Compound & Symmetry & System & Functional & N(E) within ~0.4 eV of E$_F$ [states/eV per atom] \\
\hline
hexagonal Ga$_2$Zn$_3$Sr & #191 & neutral Sr vacancy (VSr), 36-atom simulation cell & HSE06 & 0.279 \\